Computed values

[r²SCAN molecular dynamics] amorphous SiO2 with 1.4 free OH per nm², one impact of a neutral 25 eV Ar atom, incident along the normal, on a line that passes 0.34 Å from O 0.6 Å below the top and 1.46 Å from Si 1.2 Å below the top, slab at 0 K (remark: not checked against measurements; the total energy wasn't well conserved; one trajectory, not a mean; a learned potential made the glass): E_kin(reflected Ar) = 0.64 eV, E_f/Ei of the scattered Ar = 2.6 %